ordered Ta0.5Nb0.5MoAs2 in Pm, -3.6% biaxial strain in the (001) plane; DFT-PBE; longest distance from Ta to its first shell of neighbours 2.777 Å; strain normal to the (001) plane 3.639 %
Al2Hf2O7 in C2/m; HSE06@PBE; theoretical band gap 5.41 eV
Pd5B in I4/mmm, +1.2% uniaxial strain along [110]; WC; density of states within about 0.2 eV of the Fermi level 0.702 states/eV per atom
ScNO4 in I4_1/amd; DFT-PBEsol; bulk modulus 133 GPa